Simulation summary

| Compound | Space group | System | Functional | Remark | Formation enthalpy [eV] |
|---|---|---|---|---|---|
| CuMgP | F-43m | neutral vacancy on the phosphorus sublattice, 24-atom supercell, referenced to the pure elements | DFT-PBEsol | doubtful | 1.56 |
| Pb5Mg3S7Se | Cm | neutral selenium-on-lead antisite (site 2 of 5), 48-atom supercell, referenced to the pure elements | DFT-PBEsol | - | 2.06 |
| RhLaSr2 | Cm | neutral vacancy on the rhodium sublattice, 36-atom supercell, referenced to the pure elements | DFT (r2SCAN) | - | 1.02 |
| InBaLiCl6 | P312 | neutral oxygen interstitial, 27-atom supercell, referenced to the pure elements | DFT (r2SCAN) | - | 0.82 |
| Al2Se3 | I41md | neutral vacancy on the aluminum sublattice, 30-site supercell, μ_Al at the Al-rich limit | MS1 | doubtful: it includes the strain energy of another functional's geometry | 3.61 |
| Ni7B3 | P63mc | neutral vacancy on the nickel sublattice (site 3 of 3), 40-site supercell, μ_B at the B-rich limit | PET-OMAD-S (machine-learned potential) | - | 1.19 |
| ZnSn2O3 | Pmn21 | neutral vacancy on the oxygen sublattice (next to 1 Sn and 2 Zn), 24-atom supercell, referenced to the pure elements | vdW-DF-C09 | doubtful: it includes the strain energy of another functional's geometry | 3.90 |
| Tl2O | R-3m | neutral vacancy on the thallium sublattice (site 2 of 2), 24-site supercell, μ_O at the O-rich limit | hybrid DFT (HSE06) | doubtful: it includes the strain energy of another functional's geometry | 0.51 |
| skutterudite Ru4TbP12 | - | neutral vacancy on the phosphorus sublattice, 34-atom supercell, referenced to the pure elements | DFT (r2SCAN) | - | 3.23 |
| CrRh8 | I4/mmm | neutral Cr-on-Rh antisite (next to 2 Cr and 10 Rh), 27-atom cell, Rh-rich | DFT (r2SCAN) | doubtful: the cells may differ in a second way, such as a distortion that only some of them made, so their differences needn't come from the stated change | -0.78 |
| PtCoGe2 | P21/m | neutral cobalt-on-platinum antisite, 32-atom supercell, referenced to the pure elements | DFT (LDA) | doubtful: it includes the strain energy of another functional's geometry | 0.85 |
| UCa3O6 | R-3 | neutral vacancy on the uranium sublattice (site 1 of 2), 40-atom supercell, referenced to the pure elements | DFT (r2SCAN) | doubtful: it includes the strain energy of another functional's geometry | 21.70 |
| Pt3Ti2Hf3 | P63/mcm | neutral boron interstitial, 32-atom supercell, referenced to the pure elements | SCAN | doubtful: it includes the strain energy of another functional's geometry | -0.52 |
| RhWNb6 | I4/mmm | neutral rhodium-on-niobium antisite (8-fold site), 32-atom supercell, referenced to the pure elements | DFT (r2SCAN) | - | -0.58 |
| NiPt2Ti3Ge3 | P3m1 | neutral vacancy on the germanium sublattice (next to 4 Pt), 36-atom supercell, referenced to the pure elements | MACE-MPA-0 (machine-learned potential) | - | 2.84 |
| TaNi2Al3 | P4/mmm | neutral Ni vacancy, 24-atom cell, from the pure elements | BEEF-vdW | doubtful: it includes the strain energy of another functional's geometry | 1.19 |